Calculated properties

Calculations on In_Al defect near the interface between amorphous Al$_2$O$_3$ and the amorphous InGa$_3$Zn$_2$O$_8$ beneath it (distance to interface 1 = 0.9 Å, in a-Al$_2$O$_3$, O coordination number 6) with TASK (remark: one site in one model; shallow levels aren't counted) yield a stable charge q between the valence and conduction band edges of a-InGa$_3$Zn$_2$O$_8$ of 0.00 e.
With TASK, we obtain for Hf_Ga defect near the interface between amorphous HfO$_2$ and the amorphous InGa$_3$Zn$_2$O$_8$ beneath it (distance to interface 1 = 3.8 Å, in a-InGa$_3$Zn$_2$O$_8$, O coordination number 5) (remark: one site in one model; shallow levels aren't counted) a stable charge q between the valence and conduction band edges of a-InGa$_3$Zn$_2$O$_8$ of 1 e.